DFT results

r2SCAN+rVV10 predicts that SrInSnBi [Pmmm] has a N(EF) with SOC of 0.40 per eV per atom.

r2SCAN meta-GGA gives tetragonal intermetallic RhPdPt₆ [P4/mmm] a N(EF) with SOC of 1.43 per eV per atom.

r2SCAN meta-GGA gives tetragonal intermetallic TaCrPd₆ [P4/mmm] a N(EF) with SOC of 0.40 per eV per atom.

r2SCAN meta-GGA gives orthorhombic intermetallic BaIrGa₃ [Imma] a N(EF) with SOC of 0.26 per eV per atom.

r2SCAN meta-GGA predicts that orthorhombic intermetallic ZrRhPdPt [Pmmm] has a N(EF) with SOC of 0.83 per eV per atom.

r2SCAN meta-GGA gives monoclinic calcium yttrium plutonium nitride CaY₂PuN₄ [P2/m] a N(EF) with SOC of 0.007 per eV per atom.

r2SCAN meta-GGA gives monoclinic intermetallic Co₃InSn₅ [C2/m] a N(EF) with SOC of 0.16 per eV per atom.

r2SCAN meta-GGA predicts that monoclinic Pu₃O₅N [C2/c] has a N(EF) with SOC of 0.24 per eV per atom.

r2SCAN meta-GGA gives monoclinic intermetallic TaCoPd [C2/m] a N(EF) with SOC of 0.33 per eV per atom.

r2SCAN meta-GGA predicts that Y3RhIr2Al2Sn [Amm2] has a N(EF) with SOC of 0.59 per eV per atom.

r2SCAN meta-GGA predicts that monoclinic intermetallic Fe₂Pt₈Ga [C2/m] has a N(EF) with SOC of 0.66 per eV per atom.

r2SCAN meta-GGA gives monoclinic intermetallic Y₄Mg₃Pt₂ [P2/m] a N(EF) with SOC of 0.70 per eV per atom and an atomisation energy per atom including spin-orbit effects of 4.19 eV/atom.

r2SCAN meta-GGA predicts that orthorhombic intermetallic La₂CuSn₄ [Amm2] has a N(EF) with SOC of 0.31 per eV per atom.

r2SCAN meta-GGA predicts that tetragonal intermetallic Ni₃Pt₁₂Zn [P4/mmm] has a N(EF) with SOC of 1.15 per eV per atom and an atomisation energy per atom including spin-orbit effects of 4.95 eV/atom.

r2SCAN meta-GGA gives triclinic intermetallic Ti₃Nb₃Au [P-1] a N(EF) with SOC of 1.03 per eV per atom.

r2SCAN meta-GGA gives cubic titanium platinum aluminum nitride Ti₃PtAl₂N [Fd-3m] a N(EF) with SOC of 0.43 per eV per atom and an atomisation energy per atom including spin-orbit effects of 5.66 eV/atom.